CsCuMgS2 in Cmme, No. 67
functional: HSE06
energy of formation: -1.18 eV/atom

Ba2WO3F4 in Cc
functional: r2SCAN
energy of formation: -3.46 eV/atom

Mn5Ga2Si in C2/m, No. 12
functional: r2SCAN
energy of formation: -0.18 eV/atom

Cu3Co3Te2O12 in R-3, No. 148
functional: r2SCAN+U
energy of formation: -1.14 eV/atom

ScV2Ga4 in I4/mmm, No. 139
functional: r2SCAN
energy of formation: -0.51 eV/atom

α-copper(II) orthovanadate in P-1, No. 2
functional: r2SCAN+U
energy of formation: -1.64 eV/atom

LaSb3S6 in P2_1/m, No. 11
functional: HSE06
energy of formation: -0.81 eV/atom

Bi8In3Nb4MoO28 in P1, No. 1
functional: r2SCAN
energy of formation: -1.95 eV/atom

Zn4Cr3P8O28Se in P1, No. 1
functional: r2SCAN+U
energy of formation: -2.19 eV/atom

Y15ScAu16 in Fm-3m
functional: PBEsol
energy of formation: -0.86 eV/atom

sodium selenite in P-3, No. 147
functional: r2SCAN+rVV10
energy of formation: -1.60 eV/atom
measured: Na2SeO3 (P21/c): formation enthalpy -958.6 kJ/mol, or -1.656 eV/atom (298 K)

VNi8 in I4/mmm, No. 139
functional: PBEsol
energy of formation: -0.14 eV/atom

Cu2ZnSiSeS3 in Cm
functional: r2SCAN
energy of formation: -0.63 eV/atom

Tm4Ir7Ge6 in Im-3m, No. 229
functional: r2SCAN
energy of formation: -0.99 eV/atom

W5Mo in Cmmm
functional: r2SCAN
energy of formation: 0.01 eV/atom

melilite-type K2CoV2O7
functional: r2SCAN+U
energy of formation: -2.26 eV/atom

Hg8Cd7SbO16 in C2/m, No. 12
functional: HSE06
energy of formation: -0.70 eV/atom

La2RhZn in P2_1/m, No. 11
functional: r2SCAN
energy of formation: -0.57 eV/atom

CaNb3O6 in Immm, No. 71
functional: r2SCAN+rVV10
energy of formation: -2.93 eV/atom

K3Pt7B2 in R-3m, No. 166
functional: r2SCAN
energy of formation: -0.37 eV/atom

Ta3Al2Si4 in C2
functional: r2SCAN
energy of formation: -0.41 eV/atom

La2YAs2 in P4/mbm, No. 127
functional: r2SCAN
energy of formation: -1.43 eV/atom

Y3Sb2Se in Immm, No. 71
functional: r2SCAN
energy of formation: -1.62 eV/atom

CdGa4As4Se in R3m, No. 160
functional: r2SCAN
energy of formation: -0.49 eV/atom

aluminum monotelluride in P6_3/mmc, No. 194
functional: r2SCAN+rVV10
energy of formation: -0.44 eV/atom

RaGe4O9 in P321, No. 150
functional: r2SCAN
energy of formation: -2.08 eV/atom

15R-zinc(II) sulfide
functional: r2SCAN
energy of formation: -0.98 eV/atom
measured: ZnS (β, F-43m): formation enthalpy -203 kJ/mol

Lu3Ni2Ga4 in Pnma
functional: r2SCAN
energy of formation: -0.67 eV/atom

InAlAs2 in R3m
functional: HSE06+D3
energy of formation: -0.39 eV/atom

Ag2CuAsO4 in P1, No. 1
functional: r2SCAN
energy of formation: -0.76 eV/atom

CaScNi in Cmcm, No. 63
functional: r2SCAN
energy of formation: -0.23 eV/atom

Sr2CuZn2 in C2/m, No. 12
functional: r2SCAN+rVV10
energy of formation: -0.14 eV/atom